With r2SCAN+rVV10, we obtain for a-Si–Al–Ge–O (21.4 at.% Si, 10.5 at.% Al, 3.2 at.% Ge and 64.9 at.% O) (remark: a learned potential made the glass) an optical relative permittivity ε_opt of 2.30 and a static dielectric constant of 4.79.

Calculations on a-Al–La–Si–O (25 at.% Al, 12.7 at.% La, 2 at.% Si and 60.4 at.% O) with r2SCAN+rVV10 (remark: a learned potential made the glass) yield a ρ of 4.343 g/cm³, a Young's modulus of 108.066 GPa, an average number of nearest neighbors per cation of 5.271, a mean nearest-neighbour bond distance of 2.115 angstrom and a per-atom formation energy of -3.408 eV/atom.

Calculations on a-Ti–Zr–O (29.3 at.% Ti, 4 at.% Zr and 66.7 at.% O) with r2SCAN+rVV10 (remark: a learned potential made the glass) yield a ρ of 4.10 g/cm³.

With r2SCAN+rVV10, we obtain for a-Si–Sr–O (29.6 at.% Si, 5.6 at.% Sr and 64.8 at.% O) (remark: a learned potential made the glass; this method failed its lab check; its conductivities tend to be low) a diffuson thermal conductivity (Allen-Feldman) at 300 K of 0.745 W/mK and a thermal diffusivity at 300 K of 0.426 mm²/s.

Calculations on amorphous Si69Y31 oxynitride with 20% N with r2SCAN+rVV10 (remark: a learned potential made the glass) yield a mean Born charge of N of -2.26 e, a mean Born charge of O of -1.94 e, a mean Born charge of Si of 3.23 e and a mean Born charge of Y of 3.68 e.

With r2SCAN+rVV10, we obtain for a-Si–Al–O–N (39.7 at.% Si, 3 at.% Al, 4 at.% O and 53.3 at.% N) (remark: a learned potential made the glass; this method failed its lab check; its conductivities tend to be low) a diffuson thermal conductivity (Allen-Feldman) at 300 K of 1.45 W/mK and a thermal diffusivity at 300 K of 0.697 mm²/s.

Calculations on a-Si–Al–O–N (24.5 at.% Si, 15.7 at.% Al, 34.7 at.% O and 25.1 at.% N) with r2SCAN+rVV10 (remark: a learned potential made the glass; this method failed its lab check; its conductivities tend to be low) yield a k_AF (T = 100 K) of 0.483 W/mK, a k_AF (T = 150 K) of 0.753 W/mK, a k_AF (T = 200 K) of 0.957 W/mK, a k_AF (T = 250 K) of 1.11 W/mK, a k_AF (T = 400 K) of 1.38 W/mK and a k_AF (T = 500 K) of 1.47 W/mK.

With r²SCAN, we obtain for amorphous Fe87P13 (remark: a learned potential made the glass) a constant-volume specific heat (harmonic approximation, 500 K) of 0.459 J/g·K and a constant-volume specific heat (harmonic approximation, 600 K) of 0.464 J/g·K.

With r2SCAN+rVV10, we obtain for a-Hf–Y–Ti–O (25.3 at.% Hf, 5.1 at.% Y, 3.8 at.% Ti and 65.8 at.% O) (remark: a learned potential made the glass) a Cahill–Pohl κ_min at 300 K of 0.94 W/mK, a high-temperature k_min from the Cahill model of 1.0 W/mK, a speed of sound (longitudinal) of 4.90 km/s and a transverse sound velocity of 2.57 km/s.

With r2SCAN+rVV10, we obtain for a-Si–B–Al–O (21.4 at.% Si, 7.5 at.% B, 6.8 at.% Al and 64.3 at.% O) (remark: a learned potential made the glass; the cells have voids) a mean Born charge of Al of 2.70 e, a mean Born charge of B of 2.21 e, a mean Born charge of O of -1.61 e and a mean Born charge of Si of 3.17 e.

Calculations on a-Zn–In–Si–O (25.7 at.% Zn, 10 at.% In, 7.8 at.% Si and 56.4 at.% O) with r2SCAN+rVV10 (remark: a learned potential made the glass) yield a ρ of 5.307 g/cm³, a Young's modulus of 95.046 GPa, an average number of nearest neighbors per cation of 4.527, a mean nearest-neighbour bond distance of 1.982 angstrom and a per-atom formation energy of -1.940 eV/atom.

Calculations on a-GeTeSe (atomic ratio Ge:Te:Se = 26:50:24) with r2SCAN+rVV10 (remark: a learned potential made the glass) yield a constant-volume specific heat (harmonic approximation, 100 K) of 0.185 J/g·K, a constant-volume specific heat (harmonic approximation, 150 K) of 0.213 J/g·K, a constant-volume specific heat (harmonic approximation, 200 K) of 0.225 J/g·K, a constant-volume specific heat (harmonic approximation, 250 K) of 0.232 J/g·K, a constant-volume specific heat (harmonic approximation, 300 K) of 0.236 J/g·K and a constant-volume specific heat (harmonic approximation, 400 K) of 0.240 J/g·K.